r²SCAN+D3(BJ)-ATM run on InAlTeS2 (No. 8) finished: hole mass (harmonic mean over directions) = 0.524 m_e, energy of mixing from InAlS3 and InAlTe3 in the Cmc21 structure = 56.21 meV/atom
r²SCAN run on (1 0 0) Pb4SnSe2Te3 surface (No. 107), t_film = 4.4 Å finished: electron affinity = 3.39 eV
r²SCAN run on Ga3BN2As2 (No. 8), neutral v_As center (next to 2 B and 2 Ga), 32-atom simulation cell finished: mean outward shift of the defect site's first shell of neighbours = -0.486 Å, largest shift of a host atom = 1.777 Å
r²SCAN run on (1 1 0) Sc2ZrPd3 surface (No. 123), t_film = 9.1 Å finished: density of states within about 0.2 eV of the Fermi level = 0.784 states/eV per atom
r²SCAN run on RuIrCo3, (010)-oriented film, film thickness ~7 Å, plane indexed on the ordered lattice (remark: doubtful) finished: work function = 4.66 eV
vdW-DF-cx run on (0 1 0) VCo5 surface (No. 65), t_film = 10.5 Å (remark: doubtful: it includes the strain energy of another functional's geometry) finished: surface energy = 3.29 J/m2
GGA-PBEsol run on (11-20) SrPtPdO6 surface (No. 149), t_film = 7.8 Å finished: surface energy = 1.30 J/m2
PET-OMat-S (machine-learned potential) run on YScAl2N4 (No. 160) (remark: without LO-TO splitting) finished: highest zone-center phonon = 687 cm-1
GW (G0W0 from r²SCAN) run on CuAuF5 (No. 15), neutral v_Cu center, 28-atom simulation cell finished: theoretical gap between filled and empty levels = 1.440 eV
GGA-PBEsol run on (1 0 0) Cu2BSe3 surface (No. 36), t_film = 11.0 Å finished: work function = 5.32 eV
r²SCAN run on Sc4Pt3Ga (R-3m), In substituting for Ga, 1 in 4 finished: density of states within about 0.4 eV of the Fermi level = 0.569 states/eV per atom
MACE-MPA-0 (machine-learned potential) run on Co3Ni (No. 59) finished: formation energy = 0.00 eV/atom
GGA-PBEsol run on MnZn4Ga8 (Immm) finished: density of states within about 0.4 eV of the Fermi level = 0.445 states/eV per atom, spin polarisation near the Fermi level = -24.16 %, largest spin moment on one atom = 1.910 μB
SevenNet-l3i5 (machine-learned potential) run on Ba4LaO5 (No. 79) finished: volume = 21.7 Å³/atom
r²SCAN run on H6AsNO4 (I-42d), C substituting for N, 1 in 4 (remark: doubtful: the cell's symmetry or starting geometry may have kept it from a lower structure) finished: mean distance from the doped site to its 4 nearest neighbours = 1.085 Å, change in volume per atom = 8.541 %
r²SCAN run on (1 0 0) ScNiSi3 surface (No. 65), t_film = 5.7 Å finished: surface energy = 1.69 J/m2